DFT results

CrMo3C2N2 (space group P3m1); MACE-MPA-0 (machine-learned potential); G_VRH 176.8 GPa; modulus of elasticity (Hill average) 462.1 GPa; stiffness matrix element C11 618.6 GPa; stiffness matrix element C12 261.2 GPa; stiffness matrix element C13 271.8 GPa; stiffness matrix element C33 759.7 GPa
Al5N3As2 (space group R3m); PET-OMAD-S (machine-learned potential); frequency of the lowest Γ-point optical mode (negative values denote imaginary frequencies) 20.15 cm⁻¹
Na2TiF6 (sodium hexafluorotitanate) (space group P-31m), lattice parameters set to Na2ZrF6 values; DD-r2SCANH; computed band-gap energy 10.75 eV
Pb3Y2MoO9 (space group P-3m1); GW (G0W0@r2SCAN); computed band-gap energy 2.86 eV
SiTe2 (silicon ditelluride) (space group I4/mcm); DFT (PBEsol); cell volume per atom 24.9 Å³ per atom
BaSrCaFeSe6 (space group P42/mmc); HISS; maximum atom-resolved spin moment 2.526 μB
LiVPtCd (space group F-43m); r2SCAN+rVV10; effective mass of electrons 0.44 m_0
ordered Cd0.2Hg0.8S (space group I-4); DFT (r2SCAN); mass density 6.861 g cm⁻³; average nearest-neighbor distance ⟨dNN⟩ 2.559 angstrom; a 9.370 angstrom; c lattice constant 5.927 angstrom; mean distance between the sulfur site and the 4 closest atoms 2.566 angstrom
HfRuGe (space group P-6m2); hybrid DFT (HSE06); ΘD (elastic) 282.6 K
ordered WGe0.75Si1.25 (space group Cm); DFT (PBEsol); density of states N(E) averaged over approximately EF ± 0.4 eV 0.174 states/eV per atom
BaNiCu2 (space group R3m), biaxial ε∥ = -2%, (0001) plane; DFT (r2SCAN); cell volume per atom 19.9 Å³ per atom
AlGaS2Se (space group Cmc2_1), biaxial ε∥ = -1.6%, (010) plane; DD-r2SCANH; computed min. direct gap 3.884 eV